rev-vdW-DF2 gives the reaction H2* → 2 H* on Ir(111) precovered with 2.5 (Cp) per nm² (1.61 nm² cell) (remark: the saddle is mainly another motion than the bond's breaking) a transition-state H–H bond length for the bond being broken of 0.78 Å, an imaginary frequency of the transition state (magnitude, rigid slab) of 397 cm-1, a net QTAIM charge on the adsorbate in the transition state of 0.00 e and an E_ZPE(TS) − E_ZPE(IS) of 0.00 eV.